DFT results

compound  symmetry  method  remark  highest Γ-point phonon frequency [cm⁻¹]
cubic Ti6In2O  Fm-3m, cubic  SevenNet-l3i5 (machine-learned potential)  without LO-TO splitting  331
hexagonal ordered YAs0.5Sb0.5  P63/mmc, hexagonal  PET-MAD-S 1.6 (machine-learned potential)  without LO-TO splitting  202
tetragonal Sc3Au2Cu  P4/mmm, tetragonal  SevenNet-0 (machine-learned potential)  without LO-TO splitting  166
triclinic InSeO3F  P-1, triclinic  SevenNet-l3i5 (machine-learned potential)  without LO-TO splitting  805
tetragonal MgCu2SiS4  I-42m, tetragonal  PBEsol  without LO-TO splitting  499
SrAg2GeS4  Pmn21  SevenNet-l3i5 (machine-learned potential)  without LO-TO splitting  374
monoclinic SrCa5S6  C2/m, monoclinic  PET-MAD-S 1.6+D3(BJ) (machine-learned potential)  without LO-TO splitting  274
orthorhombic InSb3S6  Cmc21, orthorhombic  PET-OMat-S+D3(BJ) (machine-learned potential)  without LO-TO splitting  337
tetragonal ScNi2Ge3  I4/mmm, tetragonal  PET-OMat-S (machine-learned potential)  without LO-TO splitting  317
orthorhombic K3NbSe2Te2  Fmm2, orthorhombic  PET-OMat-S (machine-learned potential)  without LO-TO splitting  310
monoclinic FeAuSb4  P21/c, monoclinic  r2SCAN  without LO-TO splitting  269
tetragonal Hf2AgZn2  P4/mbm, tetragonal  PET-OMat-S (machine-learned potential)  without LO-TO splitting  236
Nb2CSb  R-3m  PBEsol  without LO-TO splitting  651
tetragonal RhPtNi2  P4mm, tetragonal  PET-OMat-S (machine-learned potential)  without LO-TO splitting  250
Au4Ag3Sn2  C2/m  r2SCAN  without LO-TO splitting  133
CsKNa2Te2  P-3m1  PBEsol  without LO-TO splitting  171
trigonal CdSb2  P-3m1, trigonal  PBEsol  without LO-TO splitting  138
tetragonal MnIr2Al3  P4/mmm, tetragonal  PBEsol  without LO-TO splitting  425
tetragonal TaAu5  P4/mmm, tetragonal  PET-OMAD-S (machine-learned potential)  without LO-TO splitting  165
TaVCrC2  R3m  PET-OMat-S (machine-learned potential)  without LO-TO splitting  678
trigonal Ba2In6Sn  P-3m1, trigonal  PET-OMat-S (machine-learned potential)  without LO-TO splitting  123
tetragonal Ta4NbW  P4/mmm, tetragonal  PBEsol  without LO-TO splitting  201
tetragonal LaNi2GeSb  P4/nmm, tetragonal  PET-OMat-S (machine-learned potential)  without LO-TO splitting  237
hexagonal ordered AlP0.5As0.5  P-6m2, hexagonal  r2SCAN  without LO-TO splitting  416